compound, symmetry, case, functional, remark, specific surface energy [J m-2]
(10-10) SrSiV2O8 surface, P-3, film thickness 9.2 Å, GGA-PBEsol, -, 0.7
TlCrVI6, P312, "(11-20) surface, 3.5 Å film", HSE, doubtful: it includes the strain energy of another functional's geometry, 0.1
(100) Ca2SnO4 surface, Pbam, film thickness 8.6 Å, HSE12s, doubtful: it includes the strain energy of another functional's geometry, 1.7
(010) Ba2Au2Sn surface, Immm, film thickness 12.8 Å, BEEF-vdW, doubtful: it includes the strain energy of another functional's geometry, 0.4